{"formula": "PbF3", "sg": "Fm-3m", "xc": "DFT-PBEsol", "formation energy [eV atom⁻¹]": -2.10}
{"formula": "monoclinic Al₂Ga₃As₄Sb", "sg": "#8", "xc": "DFT-HSE06", "formation energy [eV atom⁻¹]": -0.46}
{"formula": "monoclinic SnAlTiPbO₆", "sg": "#6", "xc": "N12", "formation energy [eV atom⁻¹]": -2.11}
{"formula": "tetragonal Mg-Pd-Al compound MgPd₅Al₄", "sg": "#123", "xc": "r²SCAN+SOC", "remark": "doubtful: it includes the strain energy of another functional's geometry", "formation energy [eV atom⁻¹]": -0.88}
{"formula": "triclinic ordered SrTe₀.₇₅Se₁.₂₅", "sg": "#1", "xc": "DFT-PBEsol", "formation energy [eV atom⁻¹]": -1.24}
{"formula": "orthorhombic Ca-Ni-Al-Ga compound Ca₂Ni₄AlGa₃", "sg": "#21", "xc": "r²SCAN-L", "remark": "doubtful: it includes the strain energy of another functional's geometry", "formation energy [eV atom⁻¹]": -0.41}
{"formula": "orthorhombic LiH₃Si₂O₆", "sg": "#43", "xc": "DFT (LDA)", "remark": "doubtful: it includes the strain energy of another functional's geometry", "formation energy [eV atom⁻¹]": -2.37}
{"formula": "trigonal Ti₆Si₂CF₆", "sg": "#162", "xc": "rev-vdW-DF2", "formation energy [eV atom⁻¹]": -1.91}
{"formula": "orthorhombic ordered In₀.₂Ga₀.₈Sb", "sg": "#44", "xc": "DFT-PBEsol", "formation energy [eV atom⁻¹]": -0.10}
{"formula": "orthorhombic Pd₂Ge₃ (palladium germanide)", "sg": "#62", "xc": "optPBE-vdW", "remark": "doubtful: it includes the strain energy of another functional's geometry", "formation energy [eV atom⁻¹]": -0.26}
{"formula": "YSc2Al6", "sg": "P6/mmm", "xc": "DFT (LDA)", "remark": "doubtful: it includes the strain energy of another functional's geometry", "formation energy [eV atom⁻¹]": -0.51}
{"formula": "monoclinic Ag-Au-Ni-In compound AgAuNi₆In₂", "sg": "#8", "xc": "DFT-PBEsol", "formation energy [eV atom⁻¹]": 0.03}
{"formula": "tetragonal V-Cr compound V₄Cr₅", "sg": "#139", "xc": "OFR2", "remark": "doubtful: it includes the strain energy of another functional's geometry", "formation energy [eV atom⁻¹]": -0.04}
{"formula": "monoclinic AlAgSeSO₈", "sg": "#8", "xc": "DFT-HSE06", "formation energy [eV atom⁻¹]": -1.42}
{"formula": "rhombohedral ScIn₂CrO₆ (scandium indium chromium oxide)", "sg": "#146", "xc": "DFT-r2SCAN", "formation energy [eV atom⁻¹]": -2.45}
{"formula": "triclinic Ga₃InPAs₃", "sg": "#1", "xc": "DFT-HSE06", "formation energy [eV atom⁻¹]": -0.42}
{"formula": "monoclinic In₂Mg₄AsPN₈", "sg": "#6", "xc": "vdW-DF-cx", "formation energy [eV atom⁻¹]": -0.76}
{"formula": "Sc4Co6InGa", "sg": "P-3m1", "xc": "PET-OMat-S (machine-learned potential)", "formation energy [eV atom⁻¹]": -0.34}
{"formula": "rosiaite-type CaSb₂O₆", "xc": "DFT (LDA)", "formation energy [eV atom⁻¹]": -2.08}
{"formula": "cubic ordered Mg₀.₅Zn₀.₅Ag", "sg": "#225", "xc": "DFT-HSE06", "remark": "doubtful: it includes the strain energy of another functional's geometry", "formation energy [eV atom⁻¹]": -0.16}
{"formula": "trigonal MgKSbBr₆", "sg": "#149", "xc": "OFR2", "formation energy [eV atom⁻¹]": -1.38}
{"formula": "monoclinic La₃Au₂Si₄ (lanthanum gold silicide)", "sg": "#12", "xc": "PET-OMAD-S (machine-learned potential)", "formation energy [eV atom⁻¹]": -0.87}
{"formula": "orthorhombic Fe-Co compound Fe₄Co", "sg": "#69", "xc": "DFT-HSE06", "remark": "doubtful: it includes the strain energy of another functional's geometry", "formation energy [eV atom⁻¹]": -0.11}
{"formula": "trigonal WMo₂O₈ (tungsten molybdenum oxide)", "sg": "#164", "xc": "DFT-r2SCAN", "remark": "doubtful: it includes the strain energy of another functional's geometry", "formation energy [eV atom⁻¹]": -2.09}